Calculated properties

1. Al2Se5 (space group I4/m), +2% uniaxial strain along [100], other dimensions held: SOGGA11-X calculated VBM–CBM gap 3.86 eV
2. tetragonal LaTi₂AlC (space group P4/mmm): PBEsol volume 18.4 Å^3/atom
3. Ti3O (space group R-3c), on the lattice of Zr3O: PBEsol+DMFT largest long-lived d-shell local moment in the paramagnetic state 0.247 μ_B, largest instantaneous d-shell magnetic moment 1.681 μ_B, quasiparticle mass renormalisation 1.415
4. trigonal BaLaPt₂Bi₂ (space group P-3m1), on the lattice of BaLaNi2Bi2: LDA electronic DOS in a window of about ±0.2 eV centered on the Fermi energy 0.401 states/eV per atom